DFT results

clean CoSi<sub>2</sub>(111) with the surface stacking sequence Si/Co/Si, surface Co atom (bonded to 7 Si, and to C of the adsorbate; 0.2 Å below the adsorbate-free surface's top heavy atom; one of 2 alike) beside reacted Co2(CO)8 (split into 2 × C4CoO4 (on Co and Si)), θ = 0.91 nm⁻²
functional: r2SCAN+rVV10
remark: other products may be lower
length of the shortest cobalt–silicon bond: 2.28 Å
largest bonded Co–Si distance: 2.73 Å
length of the Co-C bond to the adsorbed species: 1.84 Å